Computed values

formula & space group & case & theory & remark & result \\
\hline
SiH$_2$Cl$_2$(ads) → SiH$_2$Cl(ads) + Cl(ads) over Si-precovered (14.4 per nm²) Ru/Si-terminated RuSi(110) of the CsCl type & - & 0.97 nm² cell & optB88-vdW//rev-vdW-DF2 & the same calculation in rev-vdW-DF2 missed its lab check on clean surfaces' barriers; it binds differently on the clean surface & ΔΔE_TS (covered − clean, each vs. gas phase) 1.14 eV \\
p(2×2)-O/Ir(111) (0.25 ML, fcc hollow) & - & I atom (in I3Ti; bonded to Ti) of reacted TiI4 (split into I3Ti (on Ir and O) and I (on Ir)), coverage 0.98 per nm² & PBEsol ΔSCF on r2SCAN+rVV10 geometries & its lab check passed, but had no case like this; other products may be lower & I 3d5/2 binding energy (referenced to the Fermi level, calibrated to one measured line) 618.58 eV \\
C-type Y$_2$O$_3$ & - & substitutional Al impurity at the Y site next to a substitutional Zr impurity at the Y site (AlY–ZrY), charge 0, spin 1/2, on the Y site with 6 O at a mean 2.28 Å and the Y site with 6 O at a mean 2.28 Å, about C1 symmetry, nucleus: Y with 6 O at 2.24 to 2.42 Å, with the most spin & HSE & hardly checked against measurements for such a metal; the orbital term is left out, and may be large; the isotropic part lacks core polarization & ⁸⁹Y hyperfine A-tensor eigenvalue of smallest magnitude -45.0 MHz; ⁸⁹Y HFC principal value (middle in magnitude) -46.5 MHz; largest-magnitude principal value of the ⁸⁹Y hyperfine tensor -58.7 MHz \\
ScAl & Pm$\bar{3}$m & K diffusing by the vacancy mechanism, on Al's site, paired with a vacancy of Al & PBEsol on r2SCAN geometries & the same calculation in r2SCAN missed its lab check; the whole cell distorts, so it may depend on the cell's size & Q at fixed vacancy concentration 2.19 eV \\
a single Co adatom on Cu(111) with Ni in a quarter of its top layer & - & - & r2SCAN+rVV10 & the added element's arrangement is assumed & d$_{min}$(adatom–Cu) at the saddle point of the lowest-energy hopping path 2.33 Å; height above the topmost atom of the clean surface at the saddle point of the lowest-barrier hop 1.81 Å; Bader partial charge at the lowest-barrier hop's transition state 0.23 e; absolute Hirshfeld spin moment of the adatom at the saddle point of the easiest hop 2.16 μ_B \\
clean AlN(0001)-(2×2) surface with Al adatoms & - & reaction AlCl3(g) → AlCl2* + Cl* (dissociative adsorption; AlCl2 goes to the Al adatom and Cl to the Al rest atom) at an adatom and the nearest rest atom (bare Al and bare Al), 1.00 nm² cell & r2SCAN+rVV10 & not checked against measurements & E$_{ads}$ of the unreacted molecule (negative = bound) -3.25 eV \\
hydroxyl-covered (0001) face of alpha-Al$_2$O$_3$ bearing 15.3 bridged OH groups per square nanometre & - & C atom (in a molecule with no bond to the surface; bonded to 2 H, N and C; one of 8 alike) of intact adsorbed Hf(NEt2)4, coverage 0.73 per nm² & HSE06 ΔSCF on r2SCAN+rVV10 geometries & its lab check passed, but had no case like this & BE(C 1s) relative to E$_{vac}$ of the surface prior to adsorption (single-line experimental calibration) 289.97 eV \\
BCl$_3$/m-ZrO$_2$($\bar{1}$11), hydroxylated (terminal OH: 2.3 nm⁻², bridging OH: 2.3 nm⁻², H$_2$O: 2.3 nm⁻²) & - & coverage 0.75 per nm², intact & ωB97M-V//r2SCAN+rVV10 & not checked against measurements; a bond of the surface opens & adsorption energy (negative if bound) -2.24 eV \\
SiH3CH3 adsorbed on Si-terminated C54-TiSi2(111) precovered with 15.4 F per nm² & - & 1.36 nm² cell & RPBE//rev-vdW-DF2 & the same calculation in rev-vdW-DF2 missed its lab check on clean surfaces; the surface itself rearranges; the layer rearranges into a lower form than its reference; the layer has a lower arrangement that the search missed; may include a further rebuilding of the surface & adsorption energy E$_{ads}$ (negative = bound) 0.11 eV \\
excess boron atom in a-WSi$_2$ & - & mean over cells, without zero-point energy & RPBE on rescaled r2SCAN geometries & not checked against measurements; a site's energy may be too low, if the glass itself settled; the glass itself settled at a site, which makes this unsure; a most stable site has a host atom moved to another place, and a lower one may have been missed; a learned potential made the glass & solution energy per solute atom at the energetically preferred site, with respect to α-rhombohedral boron -0.11 eV \\
IrSi & Pnma & Zr diffusing by the vacancy mechanism, on Ir's site, paired with a vacancy of Ir, axes b < a < c, rich limits set by the pure elements or spontaneous vacancies, ignoring other compounds & optB86b-vdW on r2SCAN geometries & the same calculation in r2SCAN missed its lab check; may not be converged with the cell's size; diffusion in real samples may be far faster & Ir-rich activation energy for diffusion via equilibrium vacancies 3.75 eV; Si-rich activation energy for diffusion via equilibrium vacancies 2.45 eV \\
single Co adatom on 1L-MoTe$_2$ & - & unreacted with the surface & GGA-PBEsol & the same calculation in r2SCAN+rVV10 missed its lab check; an atom lies within the surface & atomic binding energy to the surface, referenced to the atom in vacuum (positive if bound) 4.53 eV \\